We ran DFT-r2SCAN on cubic Hf1 Ir1 Pd1 Ti1 (F-43m, No. 216) and found that its colour CIELAB (L*) is 71, its colour CIELAB (a*) is 6, its colour CIELAB (b*) is 20 and its colour CIELAB (C*) is 21.

We ran DFT-r2SCAN on tetragonal Cd1 Ge2 Nd2 (P4/mbm, No. 127) and found that its colour CIELAB (L*) is 76, its colour CIELAB (a*) is 2, its colour CIELAB (b*) is -2 and its colour CIELAB (C*) is 3.

We ran DFT-r2SCAN on orthorhombic Ca2 Ge1 Ni2 (Fdd2, No. 43) and found that its colour CIELAB (L*) is 76, its colour CIELAB (a*) is -1, its colour CIELAB (b*) is 7 and its colour CIELAB (C*) is 7.

We ran DFT-r2SCAN on tetragonal Ag1 Au2 Pd1 (P4/mmm, No. 123) and found that its colour CIELAB (L*) is 78, its colour CIELAB (a*) is 8, its colour CIELAB (b*) is 3 and its colour CIELAB (C*) is 8.

We ran DFT-r2SCAN on cubic Ir1 Mg1 Rh1 Zn1 (F-43m, No. 216) and found that its colour CIELAB (L*) is 75, its colour CIELAB (a*) is 5, its colour CIELAB (b*) is 3 and its colour CIELAB (C*) is 5.

We ran r²SCAN+rVV10 on rhombohedral Bi1 Sc1 Se2 (R-3m, No. 166) and found that its colour CIELAB (L*) is 68, its colour CIELAB (a*) is 3, its colour CIELAB (b*) is -7 and its colour CIELAB (C*) is 8.

When Cu2ZrGa (Fm-3m) is calculated with DFT-r2SCAN, the colour CIELAB (L*) is 73, the colour CIELAB (a*) is 6, the colour CIELAB (b*) is -1 and the colour CIELAB (C*) is 6.

When cubic Bi1 Rh1 Zr6 (Pm-3, No. 200) is calculated with DFT-r2SCAN, the colour CIELAB (L*) is 85, the colour CIELAB (a*) is 4, the colour CIELAB (b*) is 8 and the colour CIELAB (C*) is 8.

We ran DFT-r2SCAN on tetragonal In3 Mg1 Pd4 Sr2 (P-4m2, No. 115) and found that its colour CIELAB (L*) is 87, its colour CIELAB (a*) is -6, its colour CIELAB (b*) is 19 and its colour CIELAB (C*) is 20.

We ran DFT-r2SCAN on Y6InSe3S2 (C2/m) and found that its colour CIELAB (L*) is 69, its colour CIELAB (a*) is 4, its colour CIELAB (b*) is 10 and its colour CIELAB (C*) is 11.

We ran DFT-r2SCAN on orthorhombic Ag5 In7 Sr1 (Imm2, No. 44) and found that its colour CIELAB (L*) is 89, its colour CIELAB (a*) is 0.00, its colour CIELAB (b*) is 1 and its colour CIELAB (C*) is 1.

We ran r²SCAN+rVV10 on monoclinic Sn1 Te5 Zr4 (C2/m, No. 12) and found that its colour CIELAB (L*) is 69, its colour CIELAB (a*) is -1, its colour CIELAB (b*) is 5 and its colour CIELAB (C*) is 5.